{"formula": "a parallel bilayer of BN in Ab Ab stacking", "case": "at +4% biaxial strain, sites lettered from the bottom, anions in capitals", "xc": "optB86b-vdW", "remark": "not checked against measurements; sensitive to the choice of valence shells", "energy relative to Ab Bc stacking [meV per unit cell]": 32.11, "van der Waals gap (distance between facing atomic planes) [angstrom]": 3.585}